Simulation summary

The (010) surface of Ca2YAu3 (space group Cmmm) (7.6 Å film) was studied in DFT (r2SCAN), where its DOS near EF (about ±0.2 eV) equals 0.641 states/eV per atom.
Within DFT (r2SCAN), the Ti2Ge (10-10) surface (space group P-62m) (17.9 Å film) is found to have a surface energy σ of 2.3 J m⁻².